Simulation summary

La₃YSe₆ (R3̄, #148) / DFT-r2SCAN / modulus of rigidity (G) 16 GPa / E 43 GPa